First-principles data

monoclinic Ba₂Bi₂O₅ (No. 14) was studied in r2SCAN, where its hydrogenic donor binding energy equals 13.9 meV, its aB* of a hydrogen-like donor equals 16.7 Å and its static relative permittivity εr screening a point charge equals 31.4. Within r2SCAN, CrVO4-type InPO4 (Cmcm) is found to have a hydrogenic donor binding energy of 107.26 meV, an aB* of a hydrogen-like donor of 8.4 Å and a static relative permittivity εr screening a point charge of 8.3. Zn2GeSiAs4 (I-4) was studied in r2SCAN, where its hydrogenic donor binding energy equals 13.8 meV, its aB* of a hydrogen-like donor equals 37.7 Å and its static relative permittivity εr screening a point charge equals 13.7. Within r2SCAN, ZnO is found to have a hydrogenic donor binding energy of 35.7 meV, an aB* of a hydrogen-like donor of 21.8 Å and a static relative permittivity εr screening a point charge of 9.2. cubic Cu₃Ga₅Sb₂S₆ (No. 217) was studied in r2SCAN, where its hydrogenic donor binding energy equals 30.7 meV, its aB* of a hydrogen-like donor equals 20.2 Å and its static relative permittivity εr screening a point charge equals 11.6.